Task: estimate the LAK result for double perovskite Rb2AgSbBr6.
Answer: hole effective mass (harmonic mean over directions) 0.347 mₑ

Task: estimate the PBE result for ordered W0.75Mo0.25O3 in Pmm2 (ε_[010] = +1.2%, uniaxial) (remark: doubtful).
Answer: hole effective mass (harmonic mean over directions) 1.706 mₑ

Q: What does r2SCAN give for SnSiO4 in P2?
A: The hole effective mass (harmonic mean over directions) is 5.657 mₑ.

Measurements on unstrained TiO2 (anatase, I41/amd) find a hole mass of 0.8 m_e (298 K).
Q: What does GFN1-xTB (tight binding) give for TiO2-II in Pbcn ((100) plane strained biaxially by -0.75%)?
A: The hole effective mass (harmonic mean over directions) is 1.036 mₑ, the energy difference ΔE with respect to the unstrained lattice is 1.034 meV/atom and the average in-plane stress (tensile positive) is -2.438 GPa.

Task: estimate the LAK result for KAuBr2 in P-3m1.
Answer: hole effective mass (harmonic mean over directions) 1.149 mₑ

Q: What does r2SCAN give for Na3V6N11 in P4bm (-3% uniaxial strain along [100], other dimensions held)?
A: The hole effective mass (harmonic mean over directions) is 1.626 mₑ, the energy difference ΔE with respect to the unstrained lattice is 4.159 meV/atom and the uniaxial stress σ (positive in tension) is -3.137 GPa.

Task: estimate the PBE result for a sheet of BiSbTe3.
Answer: hole effective mass (harmonic mean over directions) 0.475 mₑ

Q: What does PBE give for ilmenite-type NaBiO3 (remark: doubtful)?
A: The hole effective mass (harmonic mean over directions) is 6.084 mₑ.